Calculated properties

AuCrO2 in R-3m, on the lattice of AgCrO2 | GGA-PBEsol | lowest optical phonon at the zone centre (negative if imaginary): 111.6 cm⁻¹
Cr1 N2 Zr1 in P4/mmm, keeping the ZrTiN2 lattice | GGA-PBEsol | lowest optical phonon at the zone centre (negative if imaginary): 158.1 cm⁻¹
hexagonal gallium nitride, uniaxially strained by +1.5% along [11-20], zero transverse strain | PET-OMat-S (machine-learned potential) | lowest optical phonon at the zone centre (negative if imaginary): 147.4 cm⁻¹
Hf5Al2C3 in R-3m | PET-OMat-S (machine-learned potential) | lowest optical phonon at the zone centre (negative if imaginary): 44.35 cm⁻¹
ordered Cd0.6Mg0.4S0.8Se0.2 in R3m | PET-OMat-S (machine-learned potential) | lowest optical phonon at the zone centre (negative if imaginary): 29.80 cm⁻¹
H2 O2 Zn1, two-dimensional (2D) nanosheet, in-plane εxx = εyy = +0.5% | GGA-PBEsol | lowest optical phonon at the zone centre (negative if imaginary): 228.1 cm⁻¹
Hf1 O6 Pb1 Sn1 Sr1 in Pmmm, external pressure of 3 GPa | GGA-PBE | lowest optical phonon at the zone centre (negative if imaginary): -153.2 cm⁻¹
AlB2-type ThAl2 | r²SCAN | lowest optical phonon at the zone centre (negative if imaginary): 147.1 cm⁻¹
gallium-I, biaxially strained by +3.6% in the (100) plane, cell otherwise fixed | GGA-PBE | lowest optical phonon at the zone centre (negative if imaginary): 69.14 cm⁻¹
ordered InP0.5As0.5 in P3m1 | PBE+D3 | lowest optical phonon at the zone centre (negative if imaginary): 36.59 cm⁻¹
WO2, sheet | GGA-PBE | lowest optical phonon at the zone centre (negative if imaginary): 472.4 cm⁻¹
Nb2 P3 Ta1 in I4/mmm | PET-MAD-S 1.6 (machine-learned potential) | lowest optical phonon at the zone centre (negative if imaginary): -148.4 cm⁻¹
Cu5 Fe3 in Pmm2 | EAM (force field) | lowest optical phonon at the zone centre (negative if imaginary): 90.32 cm⁻¹
greenockite (cadmium sulfide), shear strain of +2.25% between the [0001] and [1-100] directions | CHGNet 0.3.0 (machine-learned potential) | lowest optical phonon at the zone centre (negative if imaginary): 37.64 cm⁻¹
ordered Mg0.5Hg0.5O in P3m1 | PET-OMat-S (machine-learned potential) | lowest optical phonon at the zone centre (negative if imaginary): 57.42 cm⁻¹
2H-aluminum nitride, external pressure of 2.5 GPa | GGA-PBEsol | lowest optical phonon at the zone centre (negative if imaginary): 234.3 cm⁻¹ | mean electronic relative permittivity: 4.558 | long-wavelength refractive index (mean over directions): 2.135 | birefringence (extraordinary less ordinary index): 0.054 [experimental value: AlN (P63mc) at ambient pressure: electronic permittivity = 4.6, refractive index = 2.2]